Calculated properties

r2SCAN gives tetragonal AuHfIrSc (P4mm, #99) a 3d orbital population per Sc atom (occupied states) of 1.8, an occupied Sc 3d band center relative to the Fermi level of -2.71 eV, a 5d orbital population per Hf atom (occupied states) of 3.0, an occupied Hf 5d band center relative to the Fermi level of -3.31 eV, a 5d orbital population per Ir atom (occupied states) of 8.0 and an occupied Ir 5d band center relative to the Fermi level of -3.53 eV. r2SCAN+rVV10 gives monoclinic Ag₃AlTe₃ (P2₁/c, #14) a 4d orbital population per Ag atom (occupied states) of 9.9, a centre of gravity of the occupied Ag 4d states with respect to the top of the valence band of -3.97 eV, a 3p orbital population per Al atom (occupied states) of 1.8, a 5s orbital population per Te atom (occupied states) of 1.7, a centre of gravity of the occupied Te 5s states with respect to the top of the valence band of -11.14 eV and a 5p orbital population per Te atom (occupied states) of 4.6. r2SCAN predicts that trigonal F₆Na₂Se (P3̄1m, #162) has a 4p orbital population per Se atom (occupied states) of 1.6, a centre of gravity of the occupied Se 4p states with respect to the top of the valence band of -6.23 eV, a 2p orbital population per F atom (occupied states) of 5.5 and a centre of gravity of the occupied F 2p states with respect to the top of the valence band of -3.16 eV. r2SCAN gives monoclinic C₃Nb₂Sn₃Ti₄ (C2/c, #15) a 3d orbital population per Ti atom (occupied states) of 2.9, an occupied Ti 3d band center relative to the Fermi level of -2.63 eV, a 4d orbital population per Nb atom (occupied states) of 4.2, an occupied Nb 4d band center relative to the Fermi level of -3.25 eV, a 5s orbital population per Sn atom (occupied states) of 1.4 and an occupied Sn 5s band center relative to the Fermi level of -7.95 eV. r2SCAN+rVV10 gives monoclinic Br₈Ge₃K₂ (C2/m, #12) a 3p orbital population per K atom (occupied states) of 6.0, a centre of gravity of the occupied K 3p states with respect to the top of the valence band of -12.68 eV, a 4s orbital population per Ge atom (occupied states) of 2.0, a centre of gravity of the occupied Ge 4s states with respect to the top of the valence band of -5.94 eV, a 4p orbital population per Ge atom (occupied states) of 1.6 and a 4p orbital population per Br atom (occupied states) of 5.4. r2SCAN+rVV10 gives monoclinic AsS₂Te₃Y₆ (C2/m, #12) a 4d orbital population per Y atom (occupied states) of 2.2, a 4s orbital population per As atom (occupied states) of 1.5, an occupied As 4s band center relative to the Fermi level of -11.59 eV, a 4p orbital population per As atom (occupied states) of 3.9, an occupied As 4p band center relative to the Fermi level of -3.51 eV and a 5s orbital population per Te atom (occupied states) of 1.6. r2SCAN predicts that FeAsSe (P21/c) has a 4p orbital population per Se atom (occupied states) of 4.2 and a centre of gravity of the occupied Se 4p states with respect to the top of the valence band of -4.33 eV. r2SCAN gives tetragonal As₄CrPd₃Sr₂ (P4̄m2, #115) a 3d orbital population per Cr atom (occupied states) of 5.0, an occupied Cr 3d band center relative to the Fermi level of -1.85 eV, a 4d orbital population per Pd atom (occupied states) of 9.3, an occupied Pd 4d band center relative to the Fermi level of -3.39 eV, a 4s orbital population per As atom (occupied states) of 1.7 and an occupied As 4s band center relative to the Fermi level of -11.22 eV. r2SCAN predicts that tetragonal AuCFeY₂ (P4/mmm, #123) has a 4d orbital population per Y atom (occupied states) of 2.1, an occupied Y 4d band center relative to the Fermi level of -2.53 eV, a 3d orbital population per Fe atom (occupied states) of 6.7, an occupied Fe 3d band center relative to the Fermi level of -2.35 eV, a 5d orbital population per Au atom (occupied states) of 9.6 and an occupied Au 5d band center relative to the Fermi level of -4.90 eV. r2SCAN predicts that PdPtCu2 (P4/mmm) has a 4d orbital population per Pd atom (occupied states) of 9.5, an occupied Pd 4d band center relative to the Fermi level of -2.38 eV, a 5d orbital population per Pt atom (occupied states) of 9.2, an occupied Pt 5d band center relative to the Fermi level of -2.82 eV, a 3d orbital population per Cu atom (occupied states) of 9.7 and an occupied Cu 3d band center relative to the Fermi level of -2.10 eV. r2SCAN predicts that tetragonal RhRuSi₂Y (I4̄m2, #119) has a 4d orbital population per Y atom (occupied states) of 2.0, an occupied Y 4d band center relative to the Fermi level of -2.85 eV, a 4d orbital population per Ru atom (occupied states) of 7.5, an occupied Ru 4d band center relative to the Fermi level of -2.69 eV, a 4d orbital population per Rh atom (occupied states) of 8.4 and an occupied Rh 4d band center relative to the Fermi level of -3.35 eV. r2SCAN gives monoclinic C₃Sc₂Ta₄Zn₃ (C2/c, #15) a 2p orbital population per C atom (occupied states) of 3.3 and an occupied C 2p band center relative to the Fermi level of -4.23 eV. r2SCAN+rVV10 gives triclinic C₂₈H₂₈CuN₂O₈ (P1̄, #2) a 2p orbital population per C atom (occupied states) of 2.7, a centre of gravity of the occupied C 2p states with respect to the top of the valence band of -5.42 eV, a 2p orbital population per O atom (occupied states) of 4.7 and a centre of gravity of the occupied O 2p states with respect to the top of the valence band of -4.44 eV. r2SCAN+U predicts that monoclinic FeO₂₄P₆Ti₄ (C2, #5) has a 2p orbital population per O atom (occupied states) of 5.0 and a centre of gravity of the occupied O 2p states with respect to the top of the valence band of -3.82 eV. r2SCAN predicts that orthorhombic BIrNi₂ (Cmcm, #63) has a 3d orbital population per Ni atom (occupied states) of 8.8, an occupied Ni 3d band center relative to the Fermi level of -2.19 eV, a 5d orbital population per Ir atom (occupied states) of 8.0, an occupied Ir 5d band center relative to the Fermi level of -3.61 eV, a 2p orbital population per B atom (occupied states) of 2.7 and an occupied B 2p band center relative to the Fermi level of -5.32 eV. r2SCAN+rVV10 gives triclinic C₈H₉NO₉Zn (P1̄, #2) a 2p orbital population per N atom (occupied states) of 1.8, a centre of gravity of the occupied N 2p states with respect to the top of the valence band of -7.68 eV, a 1s orbital population per H atom (occupied states) of 0.5, a centre of gravity of the occupied H 1s states with respect to the top of the valence band of -6.28 eV, a 3d orbital population per Zn atom (occupied states) of 10 and a centre of gravity of the occupied Zn 3d states with respect to the top of the valence band of -3.49 eV.